1. rhombohedral SmNa3Br6 (R-3, No. 148): r2SCAN+rVV10 (remark: 4f moments left out) total magnetic moment per atom 0.00 μ_B/atom
2. DyIrSi3 (I4mm), (103) surface: r2SCAN γ_surf 1.55 J/m2
3. (101)-oriented tetragonal BeAu2 surface (I4/mcm, No. 140): PBE γ_surf 0.98 J/m2
4. orthorhombic PbBa (Cmcm, No. 63): PBE E_form -0.60 eV/atom; vs experiment: formation enthalpy -150 kJ/mol
5. orthorhombic TlAsS3 (Immm, No. 71): r2SCAN+rVV10 E_form -0.19 eV/atom
6. (001)-oriented matlockite-type yttrium oxychloride surface: r2SCAN+D4 γ_surf 0.27 J/m2
7. tetragonal BeCaO2 (I-42d, No. 122): r2SCAN+rVV10 crystallographic density Dx 3.37 g/cm3, formation energy ΔEcp relative to the most competing phases 185 meV atom⁻¹, cohesive energy (E_coh) 5.92 eV/atom
8. rhombohedral ordered Rb0.5Li0.5YO2 (R-3m, No. 166): r2SCAN cell volume per atom 14.6 Å^3/atom
9. NaLi2Au2 (P4/mbm): r2SCAN crystallographic density Dx 8.16 g/cm3, cohesive energy (E_coh) 2.64 eV/atom, density of states at the Fermi energy 0.264 per eV per atom
10. triclinic CaVO4H (P1, No. 1): r2SCAN E_form -2.58 eV/atom
11. tetragonal Ga2TeSe2 (I41md, No. 109): HSE06+D3 calculated smallest direct band-gap energy Eg,dir 2.62 eV, crystallographic density Dx 5.21 g/cm3, formation energy ΔEcp relative to the most competing phases 5 meV atom⁻¹
12. Heusler VFe2Si: r2SCAN largest site-resolved magnetic moment 1.45 Bohr magnetons, spontaneous magnetization 0.00 T, absolute DOS spin polarization at EF 0.0 %
13. hexagonal SnThBr6 (P-6, No. 174): r2SCAN+rVV10 crystallographic density Dx 5.71 g/cm3, formation energy ΔEcp relative to the most competing phases 22 meV atom⁻¹, cohesive energy (E_coh) 3.86 eV/atom
14. (21-31)-oriented hexagonal Sn2Pt6P surface (P-62m, No. 189): r2SCAN γ_surf 0.76 J/m2
15. (100)-oriented monoclinic WYN3 surface (Cc, No. 9): r2SCAN γ_surf 1.60 J/m2
16. F–Si–(μ-O)–Si(NH)–NH2 surface dimer: Quantum ESPRESSO (PBE, equivalent core) O(1s) core-electron binding energy shift -0.24 eV, Si 2p chemical shift for the left atom 2.17 eV
17. tetragonal GaAcSi (I41md, No. 109): r2SCAN formation energy ΔEcp relative to the most competing phases -28 meV atom⁻¹, density of states at the Fermi energy 0.28 per eV per atom
18. monoclinic Cu4CsTeSe2 (P21/m, No. 11): r2SCAN total magnetic moment per atom 0.00 μ_B/atom
19. rhombohedral Mg2La3Sb3O14 (R-3m, No. 166), ion: Cu, by: interstitial: the learned potential PET-MAD (on structures that it relaxed and DFT didn't) ML-potential diffusion barrier for interstitial Cu 1.68 eV, 3D migration barrier of interstitial Cu (machine-learning potential) 2.11 eV
20. WSe2, doped with 10^19.7 cm⁻³ Ta, grown at 1100 °C with anion share 0.3: VASP (PBEsol with hybrid band edges) base-10 logarithm of the hole concentration per cm³ 18.72, acceptor ionization energy 0.158 eV, log₁₀ of the solubility C_sol in cm⁻³ 20.84, solute supersaturation Δμ -0.760 eV
21. Ni3Si (Pm-3m): PBE cell volume per atom 10.8 Å^3/atom
22. H in Rh at +1.2 GPa (c_Ir = 8 ppm, T = 135 °C): PBE with harmonic solubility and trapping (remark: positive pressure is hydrostatic tension) log₁₀ of the apparent Sieverts' constant KS in mol/(m³·√Pa) -2.82
23. La2Ni2Si (I4/mmm), (101) surface, no spin: r2SCAN γ_surf 0.37 J/m2
24. gamma-chromium oxide hydroxide (Cmc21, No. 36): r2SCAN+U+rVV10 crystallographic density Dx 4.01 g/cm3, formation energy ΔEcp relative to the most competing phases 21 meV atom⁻¹; vs experiment: CrO(OH) (bracewellite, Pnma): density 4.47 g/cm³ (single crystal)
25. orthorhombic Re4Li4O7SeF14 (Pma2, No. 28), no spin: r2SCAN+rVV10 calculated band gap 0.96 eV
26. WS2 doped to 10^15.3 cm⁻³ with niobium, grown at 675 °C in 10^−0.5 bar of hydrogen with the anion chemical potential a fraction 0.6 of the way from the anion-poor to the anion-rich limit, and subsequently annealed at 650 °C: VASP (PBEsol) (remark: hydrogen from H2 or its compound with the anion, whichever gives it the lower chemical potential) base-10 logarithm of the hole concentration per cm³ 15.29, acceptor ionization energy 0.110 eV, solute supersaturation Δμ -1.54 eV
27. cubic Cs2Ge2O3 (I213, No. 199): r2SCAN crystallographic density Dx 4.78 g/cm3, formation energy ΔEcp relative to the most competing phases 62 meV atom⁻¹, cohesive energy (E_coh) 4.08 eV/atom
28. tetragonal ThBi2O4Cl2 (I4/mmm, No. 139): HSE06 calculated band gap 3.28 eV
29. L12 Pt3Sc (Pm-3m, No. 221): PBE total magnetic moment per atom 0.00 μ_B/atom
30. tetragonal CaCs2Br4 (I4/mmm, No. 139): r2SCAN+rVV10 cell volume per atom 40.3 Å^3/atom
31. monoclinic MoSbAs (C2/m, No. 12): r2SCAN calculated band gap 0.00 eV
32. CuSe2Br (P21/c): r2SCAN+rVV10 total magnetic moment per atom 0.00 μ_B/atom